First-principles data

Formula; Symmetry; Method; Atomic volume [Å³/atom]
BaRhSbF; P4/nmm; r²SCAN; 23
Ba2Al; C2/m; PET-OMAD-S (machine-learned potential); 45
Zr2CrTi3; P6_3/mmc; GGA-PBEsol; 17
Zr5GaCd2; I4/mcm; GGA-PBEsol; 21
BaRuV2O8; P-3m1; r²SCAN; 16
Rb2OsCl4Br2; I4/mmm; r²SCAN; 29
Sc6Bi2Se11S; Pm; PET-OMat-S (machine-learned potential); 24
YLu7N4Bi4; I-42m; r²SCAN; 22
ZrTiSi2Te2; P4mm; SOGGA; 19
MnSn4Te4Se; I4; r²SCAN; 30
terbium hexaboride (TbB6); Pm-3m; GGA-PBEsol; 10
MgZn3S2Te2; Pmm2; HSE; 25
SiGe4C3; I-42m; GFN1-xTB (tight binding); 15
Mg2ZrIr3; Cmmm; BEEF-vdW; 16
BaPdIn; C2/m; PET-OMat-S (machine-learned potential); 31
Zn3CdSe4; Amm2; PET-MAD-S 1.6 (machine-learned potential); 25